DFT results

With r2SCAN-D4/SMD//B3LYP-D4 with 12 explicit outer waters, we obtain for the aqueous equilibrium [AuI2]⁻ + I⁻ ⇌ [AuI3]²⁻ (remark: the same calculation in ωB97M-V/SMD missed its lab check; the method's mean absolute error on like measurements is 1.9 log units; a species often fell apart among outer waters) a common logarithm of the equilibrium binding constant at 25 °C of -6.9.

With PBE0-D3(BJ)/SMD//B3LYP-D4 with no outer waters, we obtain for the binding of Cl⁻ to [GeCl5(H2O)]⁻ in water to give [GeCl6]²⁻ and H2O (remark: the same calculation in ωB97M-V/SMD missed its lab check; the method's mean absolute error on like measurements is 8.8 log units) a common logarithm of the equilibrium binding constant at 25 °C of 2.7.

With ωB97M-V/SMD//B3LYP-D4 with no outer waters, we obtain for the reaction [Cr(H2O)6]³⁺ + C4H4O6²⁻ ⇌ [Cr(C4H4O6)(H2O)4]⁺ + 2 H2O in aqueous solution (ligand, in any protonation state: L-tartrate) (remark: this method missed its lab check; the method's mean absolute error on like measurements is 8.1 log units) a common logarithm of the equilibrium binding constant at 25 °C of 22.1 and a standard Gibbs free energy of reaction at 25 °C of -126.4 kJ mol⁻¹.

With r2SCAN-D4/SMD//B3LYP-D4 with 12 explicit outer waters, we obtain for the aqueous equilibrium [Ni(H2O)6]²⁺ + C6H4N3⁻ ⇌ [Ni(C6H4N3)(H2O)5]⁺ + H2O (ligand, in any protonation state: benzotriazole) (remark: the same calculation in ωB97M-V/SMD missed its lab check; the method's mean absolute error on like measurements is 1.9 log units) a common logarithm of the equilibrium binding constant at 25 °C of 7.4.